Simulation summary

At the vdW-DF level, In2Ga2SSe3 (P3m1, trigonal) (-2% biaxial strain in the (0001) plane) shows a hole effective mass (harmonic mean over directions) of 0.345 m_0.

At the r2SCAN+rVV10 level, PbTeO3 (P21/m) (+2% uniaxial strain along [010], other dimensions held) shows a hole effective mass (harmonic mean over directions) of 2.708 m_0, a strain energy of 1.821 meV/atom and a uniaxial tensile stress (negative in compression) of 2.044 GPa.

According to PBEsol, silica (C2, monoclinic) (remark: doubtful) has a hole effective mass (harmonic mean over directions) of 3.687 m_0.

At the PBEsol level, YGaAlN3 (Imm2) shows a hole effective mass (harmonic mean over directions) of 0.404 m_0.

According to revPBE, Ti3GeO8 (Cm, monoclinic) (-3% biaxial strain in the (100) plane) (remark: doubtful) has a hole effective mass (harmonic mean over directions) of 2.708 m_0.

At the r2SCAN level, Al3As2Sb (Imm2, orthorhombic) (remark: doubtful) shows a hole effective mass (harmonic mean over directions) of 0.238 m_0.

According to LAK, ScPb2TaO6 (P4/mmm, tetragonal) (remark: doubtful) has a hole effective mass (harmonic mean over directions) of 0.543 m_0.

According to GFN1-xTB (tight binding), W2Mo2S3Se5 (Cm) (+2% biaxial strain in the (100) plane) has a hole effective mass (harmonic mean over directions) of 1.255 m_0.

At the PBE level, a 2D form of tin monosulfide shows a hole effective mass (harmonic mean over directions) of 0.249 m_0.

According to PBEsol, ZrTiCo2Bi2 (P-4m2) has a hole effective mass (harmonic mean over directions) of 1.149 m_0, an arithmetic mean of the Voigt and Reuss shear moduli of 62.25 GPa, an E_Hill of 161.9 GPa, a C11 of 218.4 GPa and a C12 of 111.9 GPa.

According to PBEsol, delafossite InAgO2 (on the lattice of LuAgO2) (remark: doubtful: the gap is so narrow that the bands may be inverted) has a hole effective mass (harmonic mean over directions) of 1.856 m_0.

At the PW91 level, 3C-SiC (F-43m) (+3% uniaxial strain along [110], other dimensions held) shows a hole effective mass (harmonic mean over directions) of 0.487 m_0, a strain energy of 13.70 meV/atom and a uniaxial tensile stress (negative in compression) of 13.62 GPa. Measurements on unstrained SiC (3C, F-43m) find a hole mass of 0.45 m_e.

According to r2SCAN, InGaO3 (Cm, monoclinic) (-1.2% uniaxial strain along [010]) has a hole effective mass (harmonic mean over directions) of 4.110 m_0.

According to LDA, Mg5ZnSe6 (P4/mmm, tetragonal) has a hole effective mass (harmonic mean over directions) of 0.464 m_0.

At the PBEsol level, B3AlN2P2 (P3m1, trigonal) shows a hole effective mass (harmonic mean over directions) of 0.385 m_0, an arithmetic mean of the Voigt and Reuss shear moduli of 133.0 GPa, an E_Hill of 326.2 GPa, a C11 of 370.2 GPa and a C12 of 146.9 GPa.

At the PBE+D3 level, α-LiSiNO (-1.2% uniaxial strain along [010]) shows a hole effective mass (harmonic mean over directions) of 2.197 m_0.

At the AM05 level, Ca3BiCl3 (Pm-3m, cubic) shows a hole effective mass (harmonic mean over directions) of 0.316 m_0.

At the PBEsol level, Ca2Mg2OF6 (Pmmn, orthorhombic) (+2% biaxial strain in the (001) plane, other dimensions held) (remark: doubtful) shows a hole effective mass (harmonic mean over directions) of 8.236 m_0.

At the PBE+D3(BJ) level, Cd3SSe2 (R3, rhombohedral) (+1% biaxial strain in the (0001) plane) shows a hole effective mass (harmonic mean over directions) of 0.212 m_0.

According to rSCAN, titanium dioxide (P3121, trigonal) (+1% uniaxial strain along [0001]) (remark: doubtful) has a hole effective mass (harmonic mean over directions) of 1.708 m_0. In the lab, unstrained TiO2 (anatase, I41/amd) shows a hole mass of 0.8 m_e (298 K).

According to TPSS, cesium tin(IV) iodide (Fm-3m, cubic) (-0.75% uniaxial strain along [111]) (remark: doubtful) has a hole effective mass (harmonic mean over directions) of 1.007 m_0.

According to PBE, TiSiC2 (R3m) (-1.6% uniaxial strain along [0001]) has a hole effective mass (harmonic mean over directions) of 1.379 m_0, a strain energy of 3.093 meV/atom and a uniaxial tensile stress (negative in compression) of -5.133 GPa.

At the rev-vdW-DF2 level, Na2TiMoO6 (R3, rhombohedral) (+3% biaxial strain in the (0001) plane, other dimensions held) (remark: doubtful) shows a hole effective mass (harmonic mean over directions) of 5.091 m_0.

According to PBEsol, Ag2BiO3 (Pc, monoclinic) (+1.12% shear strain between [100] and [010]) (remark: doubtful: it relaxed to a cell whose proportions differ from the given one's by over 8%) has a hole effective mass (harmonic mean over directions) of 1.288 m_0, a strain energy of 0.105 meV/atom and a shear stress component of 0.217 GPa.